1. Ca1 Cd1 O1 S1 (P6_3mc): DFT-PBEsol formation energy -1.74 eV/atom
2. Nb1 O4 Pb2 (I4/mmm): DFT-PBEsol formation energy -1.77 eV/atom